DFT results

[r2SCAN+rVV10] TiS₂/single-layer α-In₂Se₃ (octahedral In down) contact: unrelaxed interfacial cleavage energy = 0.248 J/m2, equilibrium interlayer distance d_eq = 3.28 Å, WF of the contact = 6.00 eV, vacuum level change (sheet-covered minus bare surface) = -1.51 eV